[GGA-PBEsol] Ti2Co7 (C2/m) (remark: doubtful: it relaxed to a cell whose proportions differ from the given one's by over 8%): DOS within ~0.2 eV of E_F = 1.357 states/eV per atom, electron spin polarization in an energy window around E_F = -53.30 %, largest atomic spin magnetic moment = 1.316 μB
[HSE] Ni3In (P63/mmc), +3% biaxial strain in the (0001) plane: DOS within ~0.2 eV of E_F = 0.339 states/eV per atom, electron spin polarization in an energy window around E_F = -32.75 %, largest atomic spin magnetic moment = 0.676 μB
[WC] Pr2O2Te (P-3m1, trigonal): DOS within ~0.2 eV of E_F = 3.435 states/eV per atom, electron spin polarization in an energy window around E_F = 100 %, largest atomic spin magnetic moment = 1.918 μB
[LDA] SnNiAu2 (P4/mmm, tetragonal): DOS within ~0.2 eV of E_F = 0.646 states/eV per atom, average Fermi velocity = 5.071 10⁵ m/s